LDA predicts that Pb2TeS (P4/mmm) (remark: doubtful: the cell and its end members may not have kept one structure) has an excess enthalpy over a mechanical mixture of Fm-3m PbTe and Fm-3m PbS of 89.61 meV atom⁻¹.